DFT results

crystal & system & method & remark & ²⁷Al isotropic hyperfine coupling constant [MHz] & axial part b of the aluminum-27 hyperfine interaction (A∥ = A_iso + 2b) [MHz] \\
\hline
2H-AlN & Ca–Mg complex (Ca_Al–Mg_Al), charge 0, spin 1, about Cs symmetry, nucleus: Al with 4 N at 1.86 to 1.94 Å, 1.94 Å from the atom with the most spin & DFT-HSE06 & the ground state is unsure; the isotropic part lacks core polarization & -10.8 & 0.48 \\
alpha-Al2O3 & Se-on-O substitution (Se_O), charge +1, spin 1/2, about C2 symmetry, nucleus: Al with 6 O at 1.85 to 2.04 Å, 4.74 Å from the atom with the most spin, mean of 2 alike & DFT-HSE06 & this charge is never the stable one; the isotropic part lacks core polarization & 4.78 & 1.18 \\